Computed values

r2SCAN+rVV10 predicts that Fm-3m Pt(100) on Pm-3m TlCl(100) (remark: this method failed a lab check: work of separation) has a work of separation of 0.908 J/m².
r2SCAN+rVV10 predicts that copper(111) [Fm-3m] grown on Mg2PN3(100) [Cmc2_1] (remark: this method failed a lab check: work of separation) has a work of separation of 1.29 J/m².